gaseous SiH2Br2, name: dibromosilane
functional: r²SCAN-D4//ωB97X-D3(BJ)
remark: not checked against measurements
electron affinity E(optimized neutral) − E(optimized anion): 0.89 eV
vertical photodetachment energy of the anion: 2.68 eV

loss of one F atom from adsorbed SiF2CH3 to the surface, forming SiFCH3* and F*, on Si-terminated Mo3Si(110)
functional: rev-vdW-DF2
remark: not checked against measurements
surface reaction energy ΔE, each adsorbate in its own cell: 0.16 eV

alpha-TeO2 [P41212], W on Te's site
functional: DD-RSH-CAM
remark: spin-orbit coupling matters here, and is left out; less sure for a partly filled d or f shell; the host's gap may be too wide
transition level ε(+2/0) measured from the VBM: 2.30 eV
transition level ε(+2/0) measured down from the CBM: 2.63 eV

clean ruthenium (0001) surface, reaction iPrOH → OiPr* + H* (by O-H scission; iPrOH = isopropanol), surface cell area 1.01 nm², p = 10 Pa
functional: transition-state theory on rev-vdW-DF2//r²SCAN+rVV10
remark: this method missed its lab check on sticking probabilities; assumes that the H is carried off; with estimated vibrations
log10 of the net turnover frequency in s⁻¹ at 150 °C, neglecting competing reactions: 4.3
log10 of the net turnover frequency in s⁻¹ at 250 °C, neglecting competing reactions: 3.8
log10 of the net turnover frequency in s⁻¹ at 350 °C, neglecting competing reactions: 3.3
log10 of the net turnover frequency in s⁻¹ at 450 °C, neglecting competing reactions: 2.9

gaseous GeH2Et, name: ethyldihydridogermanium
functional: ωB97M-V without VV10//ωB97X-D3(BJ)
remark: not checked against measurements
orientationally averaged static electronic polarizability: 9.30 Å³

amorphous InGaZnO4 of low density (4.75 g/cm³), Zn atom (bonded to 4 O at 1.90 to 2.03 Å), defect-free, quenched sample 3
functional: r²SCAN with semicore states
remark: such values missed their lab check; a learned potential made the glass
zinc-67 quadrupolar coupling C_Q: -25.8 MHz

Al-site Cl at the commensurate NiAl(110)/TaN(0001) heterointerface, with TaN in the WC structure type and Ta-terminated, on the most open Al position, 1 solute per 1.51 nm², 13:20 surface-cell ratio, 16.1° in-plane rotation, TaN under 1.5% and -0.6% strain
functional: DFT (r2SCAN)
remark: not checked against measurements; an idealized interface, with no sites tried inside the TaN
impurity segregation energy with respect to a substitutional lattice site in bulk NiAl (negative if bound): -1.72 eV

GaN, missing Ga atom (v_Ga), total magnetization (μB): 3 for q = 0, 2 for q = -1
functional: DD-r²SCAN
remark: the spin is unsure; the carrier changes its orbital on the way; such barriers missed their lab check, and real ones can be far lower
Marcus activation energy for electron capture by the defect in charge state 0: 0.98 eV

SiO2(101) surface (α-cristobalite) bearing 4.9 OH/nm² as single silanols, reaction O-HfBr3* + H2O + H2O → O-HfBr2(OH)* + HBr + H2O (co-reactant's ligand exchange; following O-H* + HfBr4 → O-HfBr3* + HBr; the grafted Hf is bonded to one O and one OH of the surface), 1.63 nm² simulation cell
functional: RPBE//r²SCAN+rVV10
remark: r2SCAN+rVV10 missed its lab check on barriers; a lower path may exist; the products lie above the transition state; the saddle covers only part of the step
surface reaction barrier from the adsorbed reactant, E_act: 0.94 eV
energy of the transition state above the separated reactants: 0.14 eV
overall reaction barrier, maximum energy rise from any state to a subsequent state, including product desorption: 0.97 eV

H/Si0.5Ge0.5(100)-(2×1) (two H per dimer, one on each atom), reaction Ge-H* + SiHCl3 → Ge-Cl* + SiH2Cl2, surface cell area 1.22 nm², p = 10 Pa
functional: transition-state theory on HSE06-D3(BJ)//r²SCAN+rVV10
remark: r2SCAN+rVV10 missed its lab check on sticking probabilities; one random arrangement of the alloy
Arrhenius activation energy at 250 °C, relative to the adsorbed state: 1.40 eV
log10 of the first-order rate constant for reaction of the adsorbed species, in s⁻¹, at 250 °C: -1.1
log10 kr (reverse reaction, kr in s⁻¹) at 250 °C: 0.9
log10 of the probability of reaction per gas-surface collision at 250 °C: -13.4

hydroxylated m-ZrO2(-111) surface (4.5 bridging OH/nm²), reaction O-H* + HfCpCl3 → O-HfCl3* + CpH (HfCpCl3 = trichloro(cyclopentadienyl)hafnium), 1.33 nm² periodic slab model
functional: r²SCAN+rVV10
remark: this method missed its lab check on barriers; a higher saddle may lie on the way
saddle-point energy relative to the isolated reactants: -1.84 eV

Al in bcc Mo (at the Σ7 (321)[-111] STGB), dopant on Mo site, 2.69 dopant atoms/nm²
functional: DFT (r2SCAN)
minimum Al-Mo distance: 2.54 Å
Bader charge of the Al solute: 1.17 e
expansion normal to the boundary relative to the clean boundary: -0.08 Å

Mo on Ti's site in amorphous TiB2, mean over sites
functional: PBEsol on r²SCAN geometries
remark: not checked against measurements; a learned potential made the glass
E_sub with μ_Mo and μ_Ti set to the bulk elements: 0.96 eV

sinoite (Si2N2O), substitutional F on the O site (F_O), defect charge of -1
functional: DFT (r2SCAN)
QTAIM charge of a single N atom 3.6 Å away from the defect centre: -2.31 e
QTAIM charge of a single Si atom 3.8 Å away from the defect centre: 3.12 e
mean Bader charge on 2 Si atoms at 3.9 Å from the defect centre: 3.12 e

amorphous In-Ga-Zn oxide (In:Ga:Zn = 1:4:1), In atom (neighbours O at 2.05, 2.11, 2.12, 2.15 and 2.28 Å; nearest metal Ga at 3.01 Å; 2.59 Å from the defect) at an O vacancy (charge +1; the missing O was bonded to 3 In and 1 Ga; nearest metals Ga at 1.9 Å, In at 2.3 Å, In at 2.6 Å, In at 2.6 Å and Ga at 3.2 Å)
functional: DFT (r2SCAN)
remark: a learned potential made the glass; this form is never the stable one in HSE06
s-orbital spin population in the atom's PAW sphere: 0.004 electrons
p component of the local spin magnetization in the PAW sphere: 0.001 electrons
d contribution to the atomic spin moment inside the PAW sphere: 0.001 electrons

amorphous organosilicate dielectric (SiCOH) containing one -CH3 group per silicon atom (simulated as Si22C22O33H66), reaction Si-O + HBr → Si-Br + H-O of one molecule with one Si-O bond, at one 1.64 Å bond picked for a low transition state, with the attacked Si bonded to O at 1.61, O at 1.64, O at 1.64 and C at 1.84 Å, and the leaving O to 2 Si at an angle of 127° to the bond
functional: r²SCAN on r²SCAN+rVV10 geometries
remark: barely checked against measurements; the glass is a bond-switching model; probably about 0.2 eV too low, to judge by coupled cluster on molecules
ΔE‡ (relative to the separated gas molecule and glass): 1.17 eV
E_act with respect to the molecule's most favorable state next to the bond: 1.40 eV

*AlHCl2 → *AlCl2 + *H over Ir(111)
functional: harmonic transition-state theory on r²SCAN+rVV10//rev-vdW-DF2
remark: the same calculation in rev-vdW-DF2 missed its lab check on barriers; a bond is so stretched that an adsorbate may be little more than its pieces
base-10 logarithm of the forward reaction rate constant in s⁻¹ at 200 °C: 11.6
base-10 logarithm of the forward reaction rate constant in s⁻¹ at 300 °C: 11.9
base-10 logarithm of the forward reaction rate constant in s⁻¹ at 400 °C: 12.1

dissociative attachment process e + CoF2(NH2) → F⁻ + CoF(NH2) in the gas phase
functional: CCSD(T)//ωB97X-D3(BJ)
remark: not checked against measurements
0 K thermochemical threshold energy: 0.20 eV

GaP, F in an interstitial position (F_i), defect charge of -1
functional: DFT (PBEsol)
diagonal element of the isotropic on-site force-constant matrix of F: 4.3 eV/Å²

the reaction Ti(N(CH3)2)3Cp(g) + 3 Al(CH3)3(g) → Al3Ti(s) + 3 CH3NCH2(g) + 7 C2H4(g) + 7/2 H2(g)
functional: RPBE//rev-vdW-DF2
remark: this method missed its lab check, putting depositions too far uphill
reaction energy (electronic): 7.23 eV
Gibbs free energy of reaction at 200 °C and 1 bar partial pressure of each gas: 0.69 eV
Gibbs free energy of reaction at 300 °C and 1 bar partial pressure of each gas: -0.48 eV
Gibbs free energy of reaction at 400 °C and 1 bar partial pressure of each gas: -1.65 eV

a bilayer of PtSSe (S-Pt-Se from the bottom) on H-MoTe2 midway between AbA BaC and AbA CbA stacking, sites lettered from the bottom, anions in capitals, strained to a common lattice
functional: r²SCAN+rVV10
remark: not checked against measurements
stacking energy relative to AbA BaC: 23.47 meV per unit cell
vdW gap d_vdW (atomic plane to atomic plane): 3.335 Å
ΔV (top vacuum − bottom vacuum): 422.7 mV

(2×1) Si(100) with H on every dimer atom, one each, etch step H2O2(g) → H2O (near the surface, with no covalent bond to it) + O (on the site's own Si and its neighbour Ge), with the surface's Si-Ge (the named bond) parted (the first reaction of H2O2 near the Si-Ge dimer bond of (*Ge)2(*GeH)SiH; Ge in place of three of the site's Si neighbours), in-plane supercell area: 1.18 nm2
functional: transition-state theory on rev-vdW-DF2//r²SCAN+rVV10
remark: r2SCAN+rVV10 missed its lab check on barriers; another bond may react more easily
log10 of the rate per empty site in s⁻¹ for gas-phase reactant at 1 Torr crossing the barrier at 25 °C: -3.0
log10 of the rate per empty site in s⁻¹ for gas-phase reactant at 1 Torr crossing the barrier at 250 °C: -0.7
log10 of the rate per empty site in s⁻¹ for gas-phase reactant at 1 Torr crossing the barrier at 600 °C: 0.8
log10 of the rate constant (s⁻¹) from the adsorbed state at 25 °C: 3.9
log10 of the rate constant (s⁻¹) from the adsorbed state at 250 °C: 7.2

dissociation of adsorbed Ru(OH) into adsorbed RuO and adsorbed H on the Ru/Si-terminated (110) surface of CsCl-type RuSi
functional: harmonic transition-state theory on optB88-vdW//rev-vdW-DF2
remark: the same calculation in rev-vdW-DF2 missed its lab check on barriers
base-10 logarithm of the forward reaction rate constant in s⁻¹ at 200 °C: -1.8
base-10 logarithm of the forward reaction rate constant in s⁻¹ at 300 °C: 0.6
base-10 logarithm of the forward reaction rate constant in s⁻¹ at 400 °C: 2.3
common logarithm of the rate constant of the back reaction in s⁻¹ per site, at 300 °C and unit coverages: 5.0

surface reaction CHOH(a) → HCO(a) + H(a) on the Si termination of hexagonal MoSi2(10-11)
functional: RPBE//rev-vdW-DF2
remark: not checked against measurements
surface reaction energy ΔE, each adsorbate in its own cell: -0.36 eV

Zn-Mo co-doped wurtzite AlN with 37.5% Zn and 12.5% Mo on the cation sites, fully relaxed Al24Zn18Mo6N48 supercell, one special quasi-random structure
functional: r²SCAN+rVV10
remark: only r2SCAN+rVV10 found the lowest electronic state; an electronic state is unsure
effective coordination of N atoms: 3.7
average bond distance of N to its bonded neighbors: 1.918 Å

amorphous 10:1:1 indium-gallium-zinc oxide, H atom (neighbours In at 1.92 Å (which has 5 O), In at 2.15 Å (4 O); nearest O at 2.70 and 2.76 Å) at an O vacancy holding one H (charge +1; as H on metal; the missing O was bonded to 2 In, 1 Ga and 1 Zn; nearest metals In at 2.1 Å, Zn at 2.2 Å, In at 2.2 Å, Ga at 2.4 Å and In at 3.6 Å)
functional: DFT (r2SCAN)
remark: such values missed their lab check, which had only other elements; a learned potential made the glass
²H C_Q: 0.029 MHz
quadrupolar asymmetry parameter ηQ: 0.68

*AlHI → *AlI + *H over Cu(111)
functional: rev-vdW-DF2
remark: this method missed its lab check; an adsorbate has partly split
activation barrier relative to the adsorbed reactant: 0.27 eV

polar orthorhombic (Pca21) Hf0.5Zr0.5O2 with Dy on 6.25% of the cation sites and compensating vacancies on 1.56% of the O sites, stress-free, one quasi-random Hf15Zr15Dy2O63 cell, lowest unconstrained path found for polarization reversal in 32 formula units
functional: HSE06 on r²SCAN+rVV10 geometries
remark: 4f levels left out
calculated band gap Eg (at the transition state): 5.3 eV

the aqueous equilibrium [Sr(H2O)9]²⁺ + C6H5O7³⁻ ⇌ [Sr(C6H5O7)(H2O)5]⁻ + 4 H2O, ligand, in any protonation state: citrate
functional: r²SCAN-D4/SMD//B3LYP-D4 with 12 explicit outer waters
remark: the same calculation in ωB97M-V/SMD missed its lab check; the method's mean absolute error on like measurements is 1.9 log units
log10 of the complex formation constant at 25 °C: 8.9

β-Ga2O3 [C2/m], substitutional Sb on the Ga site (Sb_Ga), 1×10²⁰ defects per cm³ on octahedral gallium sites, each of charge +2, ignoring scattering by free electrons and holes
functional: PBEsol (partly with r²SCAN force constants) + T-matrix and Boltzmann transport
remark: the same calculation in r2SCAN missed its lab check on dopants that give free carriers; the longest shear waves are probably too slow
avg. phonon-defect scattering rate (ΔM only, f = 1 THz): 0.056 ns⁻¹

the gas-phase dissociation TiCl2(NH3)⁺ → TiCl(NH3)⁺ + Cl
functional: ωB97M-V//ωB97X-D3(BJ)
remark: not checked against measurements
dissociation energy at 0 K: 4.10 eV

zinc-blende AlN co-doped with 8.33% Hf on the cation sublattice and 8.33% C on the anion sublattice, fully relaxed Al44Hf4C4N44 supercell, one special quasi-random structure
functional: HSE06 on r²SCAN+rVV10 geometries
remark: not checked against measurements
valence band top measured from that of the wurtzite phase, using anion alignment: 0.08 eV
conduction-band offset relative to the wurtzite phase, aligned at the anions: -0.74 eV